Calculated properties

Q: What does transition-state theory on r2SCAN+rVV10 (no better than guessing on published processes) give for the initial uptake of trimethylgallium with no inhibitor on bare TiN(100) versus amorphous SiO2 with 4.1 OH per nm² (precursor at 10 Pa) (remark: this method missed its lab check on sticking probabilities; first steps on ideal surfaces, not a film's selectivity; one patch of a glass that a learned potential made; the limits are for a further step that takes 1 s or no time; the slab has a lower form; this approach missed its lab check on selectivity; uptake on TiN(100) may be too high)?
A: The lower limit of log10 of the uptake rate on TiN(100) over that on SiO2 (150 °C) is -7.8, the lower limit of log10 of the uptake rate on TiN(100) over that on SiO2 (250 °C) is -7.2, the lower limit of log10 of the uptake rate on TiN(100) over that on SiO2 (350 °C) is -6.2, the upper limit of log10 of the uptake rate on TiN(100) over that on SiO2 (150 °C) is 0.4, the upper limit of log10 of the uptake rate on TiN(100) over that on SiO2 (250 °C) is -2.6 and the upper limit of log10 of the uptake rate on TiN(100) over that on SiO2 (350 °C) is -2.3.